{"compound": "the product complex of the gas-phase ligand exchange MoO2F2 + AlCl3 → MoO2ClF + AlCl2F", "system": "singlet", "method": "ωB97X-D3(BJ)", "entropy at 298 K and 1 bar relative to the separated reactants [J/(mol K)]": -166.0, "O-Al distance (additional bond between the two reactants) [Å]": 1.88, "O-Al Mayer bond order (additional bond between the two reactants)": 0.62, "total Hirshfeld charge on the first reactant's atoms [e]": 0.04}
{"compound": "pre-reactive complex for the protonolysis reaction TiBr4 + CH3OH → Ti(CH3O)Br3 + HBr in the gas phase", "system": "2S+1 = 1", "method": "ωB97X-D3(BJ)", "entropy at 298 K and 1 bar relative to the separated reactants [J/(mol K)]": -140.1, "total Hirshfeld charge on the first reactant's atoms [e]": -0.20}
{"compound": "an intermediate of the gas-phase ligand exchange Ni(CH2CHCH2)Cp + Al(CH3)2Cl → NiCpCl + Al(CH2CHCH2)(CH3)2", "system": "singlet, with both the old and the new bonds", "method": "ωB97X-D3(BJ)", "remark": "spin-contaminated", "entropy at 298 K and 1 bar relative to the separated reactants [J/(mol K)]": -181.0, "total Hirshfeld charge on the first reactant's atoms [e]": 0.17, "magnitude of the net spin population on the first reactant's atoms": 0.01}
{"compound": "the reactant complex of the gas-phase ligand exchange NbF5 + SiH2Cl2 → NbHF4 + SiHCl2F", "system": "singlet", "method": "ωB97X-D3(BJ)", "entropy at 298 K and 1 bar relative to the separated reactants [J/(mol K)]": -140.9, "Nb-Cl distance (additional bond between the two reactants) [Å]": 2.79, "Nb-Cl Mayer bond order (additional bond between the two reactants)": 0.35, "total Hirshfeld charge on the first reactant's atoms [e]": -0.15}
{"compound": "intermediate formed when H2 oxidatively adds to Ru(C6H6) in the gas phase to afford RuH2(C6H6)", "system": "triplet PES, product bonds already made and reactant bonds still in place", "method": "ωB97X-D3(BJ) (ωB97X-V for some structures)", "entropy at 298 K and 1 bar relative to the separated reactants [J/(mol K)]": -85.9}
{"compound": "the product complex of the gas-phase silylation SnCl2 + SiH4 → Sn(SiH3)Cl + HCl", "system": "singlet", "method": "ωB97X-D3(BJ)", "entropy at 298 K and 1 bar relative to the separated reactants [J/(mol K)]": -105.5, "total Hirshfeld charge on the first reactant's atoms [e]": -0.01}
{"compound": "gas-phase Ru(C6H6)···Si(OH)4 prereaction complex leading to RuH(OSi(OH)3)(C6H6)", "system": "triplet; second reactant: a molecular model of a silanol, in a model with no Si-H; surface modeled: silica", "method": "ωB97X-D3(BJ) (ωB97X-V for some structures)", "entropy at 298 K and 1 bar relative to the separated reactants [J/(mol K)]": -155.5}
{"compound": "intermediate of the gas-phase ligand exchange Cu(Me-amd) + BH3 → CuH + BH2N(C(CH3)(NCH3))(CH3)", "system": "singlet, with both the old and the new bonds; Me-amd: N,N'-dimethylacetamidinate", "method": "ωB97X-D3(BJ)", "entropy at 298 K and 1 bar relative to the separated reactants [J/(mol K)]": -175.2, "Cu-B distance (additional bond between the two reactants) [Å]": 2.07, "Cu-B Mayer bond order (additional bond between the two reactants)": 0.40, "Cu-H distance (additional bond between the two reactants) [Å]": 1.81, "Cu-H Mayer bond order (additional bond between the two reactants)": 0.24, "total Hirshfeld charge on the first reactant's atoms [e]": 0.36}